Computed values

Zn3CuBa2Ge4 (No. 115) / r2SCAN / resistivity times mean free path along worst axis: 39.7 ×10⁻¹⁶ Ω m²
Ga3Rh2RuMg3 (No. 189) / r2SCAN / permittivity at 633 nm (ε1): -3.7 / permittivity at 633 nm (ε2): 17
TaCa2Li3Se6 (No. 12) / r²SCAN shifted to the HSE06 gap / calculated onset above band gap: 0.29 eV / onset of direct absorption at 10 per μm: 2.17 eV / direct absorption at 589 nm: 7.3 per μm / efficiency of an ideal solar cell 0.5 μm thick by direct absorption: 20.3 %
ScMnNa2S4 (No. 10) / r2SCAN / mean Bader charge (Na): 0.86 e / mean Bader charge (Mn): 1.37 e / mean Bader charge (Sc): 1.88 e / mean Bader charge (S): -1.24 e
YRu2 (Fd-3m) / r2SCAN / plasma frequency: 3.96 eV / rms Fermi velocity: 3.61 ×10⁵ m/s / resistivity times mean free path: 12.7 ×10⁻¹⁶ Ω m² / spin polarisation of current: -26 %
W2CoRh5 (Amm2) / r2SCAN / shear modulus: 143 GPa / Young's modulus: 368 GPa / Poisson ratio: 0.29 / density: 14.2 g/cm³ / hydrostatic bulk modulus: 295 GPa / universal anisotropy index: 0.11
UNa2KF6 (No. 146) / r²SCAN+U / electron density of states mass: 0.39 m_e / effective density of conduction states at 300 K: 6.1e+18 per cm³ / distance to the next conduction band of its spin: 1.32 eV / distance to the conduction bottom of the other spin: 0.14 eV / hole density of states mass: 33 m_e / effective density of valence states at 300 K: 4.7e+21 per cm³
Bi2PtLa6 (No. 189) / r²SCAN+rVV10 / magnetic moment: 0.11 μB/atom
LaSe2F (Pm) / HSE06 / calculated band gap: 1.34 eV
Sc3CeK3Se8 (No. 166) / r²SCAN+rVV10 / electron density of states mass: 31 m_e / effective density of conduction states at 300 K: 4.3e+21 per cm³ / distance to the next conduction band: 0.18 eV / hole mass: 1.0 m_e / hole density of states mass: 2.4 m_e / effective density of valence states at 300 K: 9.3e+19 per cm³
Bi3Ca5F (No. 140) / r²SCAN+rVV10 / elastic constant (C11): 72.8 GPa / elastic constant (C12): 21.3 GPa / elastic constant (C13): 27.4 GPa / elastic constant (C33): 67.5 GPa / elastic constant (C44): 27.2 GPa / elastic constant (C66): 36.1 GPa
BaNaP3O9 (No. 19) / r2SCAN / electrons per atom (filled shells, Ba 5p): 6.0 / band centre from the valence band top (filled shells, Ba 5p): -9.56 eV / electrons per atom (filled shells, P 3p): 1.2 / band centre from the valence band top (filled shells, P 3p): -5.30 eV / electrons per atom (filled shells, O 2p): 5.0 / band centre from the valence band top (filled shells, O 2p): -2.53 eV